| crystal | functional | remark | segregation energy relative to the most stable site in bulk Mo (negative = favourable) [eV] |
|---|---|---|---|
| N diffusing along a symmetric Σ5 (310)[001] tilt boundary in BCC molybdenum | r2SCAN meta-GGA | this method missed its lab check | -1.88 |